AlH(NH$_{2}$)⁺ + NH$_{2}$⁻ channel in the electron-impact ion-pair dissociation of gas-phase AlH(NH$_{2}$)$_{2}$; PBE0-D3(BJ)//ωB97X-D3(BJ) (remark: not checked against measurements); thermochemical threshold at 0 K 10.80 eV
the gas-phase dissociative electron attachment e⁻ + HMe-amd → CH3NCCH3 + NHMe⁻, parent molecule: N,N'-dimethylacetamidine; ωB97M-V//ωB97X-D3(BJ) (remark: not checked against measurements); thermochemical threshold at 0 K 3.52 eV
gas-phase dissociative ionization e⁻ + La(vinyl)Cl2 → LaCl2 + C2H3⁺ + 2 e⁻; ωB97M-V//ωB97X-D3(BJ) (remark: not checked against measurements); thermochemical threshold at 0 K 12.00 eV
the gas-phase dissociative ionization e⁻ + GeH2(SiH3) → GeH2 + SiH3⁺ + 2 e⁻; ωB97M-V//ωB97X-D3(BJ) (remark: not checked against measurements); thermochemical threshold at 0 K 9.99 eV
gas-phase dissociative electron attachment e⁻ + BCl2(NMe2) → BCl(NMe2) + Cl⁻; PBE0-D3(BJ)//ωB97X-D3(BJ) (remark: not checked against measurements); thermochemical threshold at 0 K 1.55 eV
gas-phase DEA pathway of Ni(CO)$_{3}$(PH$_{3}$) with Ni(CO)$_{2}$(PH$_{3}$)⁻ as the ionic fragment and CO as the neutral fragment; r²SCAN-D4//ωB97X-D3(BJ) (remark: not checked against measurements; the double hybrid and the other functionals disagree); thermochemical threshold at 0 K 0.61 eV
gas-phase electron-impact dissociative ionization e + TeHCl → TeH⁺ + Cl + 2e; PBE0-D3(BJ)//ωB97X-D3(BJ) (remark: not checked against measurements); thermochemical threshold at 0 K 11.57 eV
gas-phase dissociative electron attachment e⁻ + HfCl(NMe2)3 → Hf(NMe2)3 + Cl⁻; PBE0-D3(BJ)//ωB97X-D3(BJ) (remark: not checked against measurements); thermochemical threshold at 0 K 2.08 eV
the gas-phase dissociative electron attachment e⁻ + CF3C≡CF → C3F3⁻ + F, parent molecule: tetrafluoropropyne; r²SCAN-D4//ωB97X-D3(BJ) (remark: not checked against measurements); thermochemical threshold at 0 K 2.77 eV
gas-phase dissociative electron attachment e⁻ + CF2=CFCH=CH2 → C2F3⁻ + C2H3, parent molecule: 1,1,2-trifluoro-1,3-butadiene; r²SCAN-D4//ωB97X-D3(BJ) (remark: not checked against measurements); thermochemical threshold at 0 K 2.96 eV
the gas-phase dissociative ionization e⁻ + InCl2(NMe2) → InCl(NMe2)⁺ (as loosely held pieces) + Cl + 2 e⁻; ωB97M-V//ωB97X-D3(BJ) (remark: not checked against measurements); thermochemical threshold at 0 K 9.06 eV
gas-phase dissociative ionization e⁻ + C6H5Br → C6H4Br (SMILES Brc1[c]cccc1) + H⁺ + 2 e⁻, parent molecule: bromobenzene; CCSD(T)//ωB97X-D3(BJ); thermochemical threshold at 0 K 18.46 eV
dissociative electron capture by gaseous SiF$_{3}$(OH) to give SiF$_{2}$(OH) + F⁻; ωB97M-V//ωB97X-D3(BJ) (remark: not checked against measurements); thermochemical threshold at 0 K 3.71 eV
the gas-phase dissociative electron attachment e⁻ + CH2OH → HOCH + H⁻, parent molecule: hydroxymethyl radical; CCSD(T)//ωB97X-D3(BJ) (remark: not checked against measurements); thermochemical threshold at 0 K 2.74 eV
gas-phase dissociative ionization e⁻ + TiCl(NMe2) → Ti(NMe2) + Cl⁺ + 2 e⁻; r²SCAN-D4//ωB97X-D3(BJ) (remark: not checked against measurements; a ground state's spin is unsure); thermochemical threshold at 0 K 18.20 eV
dissociative electron attachment to gas-phase WF$_{4}$Cl$_{2}$ yielding WF$_{3}$Cl$_{2}$⁻ + F; r²SCAN-D4//ωB97X-D3(BJ) (remark: not checked against measurements); thermochemical threshold at 0 K 2.11 eV
Cl⁻ formation from gaseous InHCl by electron-induced ion-pair dissociation, leaving InH⁺; B2GP-PLYP-D3(BJ)//ωB97X-D3(BJ) (remark: not checked against measurements); thermochemical threshold at 0 K 7.10 eV
the gas-phase dissociative ionization e⁻ + MoCl3(OEt) → MoCl2(OEt) + Cl⁺ + 2 e⁻; ωB97M-V//ωB97X-D3(BJ) (remark: not checked against measurements); thermochemical threshold at 0 K 16.30 eV
gas-phase dissociative ionization e⁻ + AsMe2Ph → AsMe2 + Ph⁺ + 2 e⁻; ωB97M-V//ωB97X-D3(BJ) (remark: not checked against measurements); thermochemical threshold at 0 K 11.30 eV
dissociative electron attachment to gas-phase OsO$_{3}$F yielding OsO$_{3}$⁻ + F; CCSD(T)//ωB97X-D3(BJ) (remark: not checked against measurements; some of this molecule's thresholds have a large triples correction); thermochemical threshold at 0 K 0.22 eV
In(OH)⁺ + OH⁻ channel in the electron-impact ion-pair dissociation of gas-phase In(OH)$_{2}$; CCSD(T)//ωB97X-D3(BJ) (remark: not checked against measurements); thermochemical threshold at 0 K 9.09 eV
the gas-phase dissociative ionization e⁻ + LaCl2(NHMe) → LaCl2⁺ + NHMe + 2 e⁻; CCSD(T)//ωB97X-D3(BJ) (remark: not checked against measurements); thermochemical threshold at 0 K 9.92 eV
gas-phase ion-pair formation e⁻ + H2 → H⁺ + H⁻ + e⁻, parent molecule: hydrogen; r²SCAN-D4//ωB97X-D3(BJ) (remark: not checked against measurements); thermochemical threshold at 0 K 17.30 eV
gas-phase dissociative ionization e⁻ + HfCp(NH2)3 → Hf(NH2)3⁺ + Cp + 2 e⁻; r²SCAN-D4//ωB97X-D3(BJ) (remark: not checked against measurements); thermochemical threshold at 0 K 9.95 eV
gas-phase dissociative electron attachment e⁻ + Ta(OEt)4 → Ta(OEt)3 + OEt⁻; r²SCAN-D4//ωB97X-D3(BJ) (remark: not checked against measurements); thermochemical threshold at 0 K 2.41 eV
process SnH$_{3}$I(g) + e⁻ → SnH$_{3}$(g) + I⁺(g) + 2e⁻; CCSD(T)//ωB97X-D3(BJ) (remark: not checked against measurements); thermochemical threshold at 0 K 12.98 eV
gas-phase dissociative ionization e⁻ + Ta(OEt)5 → Ta(OEt)4⁺ + OEt + 2 e⁻; PBE0-D3(BJ)//ωB97X-D3(BJ) (remark: not checked against measurements; a structure keeps a stray imaginary mode); thermochemical threshold at 0 K 8.51 eV
dissociative electron attachment to gas-phase SiH$_{2}$(NCO) forming NCO⁻ and SiH$_{2}$; r²SCAN-D4//ωB97X-D3(BJ) (remark: not checked against measurements); thermochemical threshold at 0 K 0.90 eV
gas-phase dissociative attachment (e + NHCl$_{2}$ → H + NCl$_{2}$⁻, anion made up of weakly associated fragments); PBE0-D3(BJ)//ωB97X-D3(BJ) (remark: not checked against measurements); thermochemical threshold at 0 K 1.15 eV
the gas-phase dissociative electron attachment e⁻ + ClO3 → ClO2⁻ + O; PBE0-D3(BJ)//ωB97X-D3(BJ) (remark: not checked against measurements); thermochemical threshold at 0 K -0.30 eV
the gas-phase ion-pair formation e⁻ + CuCl(PH3) → CuCl⁻ + PH3⁺ + e⁻; CCSD(T)//ωB97X-D3(BJ) (remark: not checked against measurements); thermochemical threshold at 0 K 10.33 eV
gas-phase dissociative electron attachment e⁻ + Hdmamp → CH3C(CH2)(CH3)OH + NMe2⁻, parent molecule: 1-dimethylamino-2-methyl-2-propanol; B2GP-PLYP-D3(BJ)//ωB97X-D3(BJ) (remark: not checked against measurements); thermochemical threshold at 0 K 2.83 eV